Cd3Te2S (space group P3m1) by DD-r²SCANH with spin-orbit coupling → theoretical band gap Eg 1.00 eV
Ca2Ni21B6 (space group Fm-3m), (100) surface by r2SCAN (remark: on (100), C next to Ni, O to Ca and Ni) → CO2 dissociation barrier relative to the adsorbed molecule at the r2SCAN level 0.30 eV, ETS(CO2 dissociation, r²SCAN) -1.60 eV